First-principles data

r2SCAN predicts that a (100) slab of Zr4AgCu (C2/m) (17.1 Å thick film) has a density of states within about 0.2 eV of the Fermi level of 0.978 states/eV per atom.

r2SCAN gives a (100) slab of TiSi2-type TiGe2 (8.7 Å thick film) a density of states within about 0.2 eV of the Fermi level of 0.543 states/eV per atom.